Computed values

formula, space group, case, functional, remark, result, experiment
orthorhombic antimony selenide, Pnma, under uniaxial strain of -1.5% in the [010] direction, HSE06@PBE, -, theoretical smallest direct gap 1.232 eV, "unstrained Sb2Se3 (orthorhombic, Pnma): smallest direct gap 1.17 eV (298 K)"
tetragonal O5SnW, I4mm, -, MACE-MPA-0 (machine-learned potential), -, volume 19 Å³ per atom, -
orthorhombic ordered Hf0.25Ti0.75O2, C222, under uniaxial strain of +0.75% in the [100] direction, DFT (PBEsol), -, lattice constant a 5.438 Å; lattice constant b 9.811 Å; lattice constant c 5.385 Å; density 5.203 g/cm³; mean distance to the nearest neighbour 1.940 Å; shortest distance from Ti to its first shell of neighbours 1.914 Å, -
WMo3S8, Pmm2, -, PET-OMat-S+D3(BJ) (machine-learned potential), -, lowest optical phonon at the zone centre (negative if imaginary) 26.04 cm⁻¹, -
tetragonal NbO8Rb3, I-42m, -, DFT (r2SCAN), -, formation energy -1.6 eV per atom, -
monoclinic sodium carbonate, -, under biaxial strain of +1% in the (010) plane, DFT (PBE), doubtful, hole mass (harmonic mean over directions) 3.091 m_e, -
tetragonal ordered Ba0.5Sr1.5AlNbO6, I4mm, -, DFT (PBEsol), -, formation energy -3.0 eV per atom, -
CaCd2ZnO4, Pm, +2.4% shear strain between [010] and [001], HSE06@PBE, -, theoretical smallest direct gap 2.006 eV, -
hexagonal CuNi, P-6m2, -, DFT (PBEsol), -, volume 11 Å³ per atom, -
tetragonal Co2Fe3Ni7, P-4m2, under biaxial strain of +2.4% in the (001) plane, DFT (r2SCAN), -, volume 11 Å³ per atom, -
ScBP2, P-3m1, -1.5% uniaxial strain along [0001], PBE+D3(BJ), -, lattice constant a 3.228 Å; lattice constant c 12.16 Å; density 3.563 g/cm³; mean distance to the nearest neighbour 2.145 Å; shortest distance from Sc to its first shell of neighbours 2.522 Å; longest distance from Sc to its first shell of neighbours 2.712 Å, -
orthorhombic CrFeGe2Hf, Pbcm, -, DFT (PBE), -, net magnetic moment 0.1 μB per atom, -